Task: estimate the rev-vdW-DF2//r2SCAN+rVV10 result for the etch step (*Si)(*SiH)2SiF + HCl(g) → (*Si)(*SiH)SiClF + *SiH2 (HCl breaking the Si-Si chain bond) on (110) surface of silicon with every outermost atom terminated by a single hydrogen atom (1.25 nm² cell) (remark: r2SCAN+rVV10 missed its lab check on barriers).
Answer: reaction barrier measured from the adsorbed initial state 1.60 eV, ΔETS vs. isolated reactants 1.37 eV and reverse barrier 1.26 eV

Q: What does RPBE//r2SCAN+rVV10 give for the etch step (*O)2Si(CH3)2 + HF(g) + NH3(g) → (*O)2SiF(CH3) + CH4(g) + NH3(g) (HF replacing CH3, with NH3 as the proton's relay) on amorphous SiO2 with 4.1 Si-CH3 per nm² (at the Si that starts bonded to O at 1.64, O at 1.65, C at 1.84 and C at 1.85 Å, whose 1.84 Å bond breaks, 1.45 nm² cell) (remark: r2SCAN+rVV10 missed its lab check on barriers; a higher saddle may lie on the way; may include the release of crowding strain; one patch of a glass that a learned potential made; one site of one small amorphous model)?
A: The reaction barrier measured from the adsorbed initial state is 1.70 eV, the ΔETS vs. isolated reactants is 1.14 eV and the E(TS) − E(adsorbed products) is 3.38 eV.